Simulation summary

1. orthorhombic SrPb4SeS4 (space group #44): BEEF-vdW energy of mixing from SrPb4Se5 and SrPb4S5 in the Immm structure -0.439 meV/atom
2. orthorhombic SrPb4Se4S (space group #71): hybrid DFT (HSE06) energy of mixing from SrPb4Se5 and SrPb4S5 in the Immm structure 1.755 meV/atom